PBEsol predicts that the K<sub>2</sub>OsO<sub>2</sub>Cl<sub>4</sub>(101) surface (I4/mmm) (slab thickness = 16.3 Å) has a CBM depth below vacuum of 4.4 eV.
LDA predicts that the antifluorite magnesium silicide(311) surface (slab thickness = 17.2 Å) has a CBM depth below vacuum of 3.5 eV.